Simulation summary

crystal; symmetry; functional; crystal density [g/cm^3]; E_compound − E_competing phases [meV/atom]; E_coh per atom [eV atom⁻¹]
V2ZrCaO8; I-4m2; DFT (r2SCAN); 3.97; -11; 6.37
lanthanum copper oxytelluride (LaCuOTe); P4/nmm; r2SCAN+rVV10; 7.13; 6; 5.52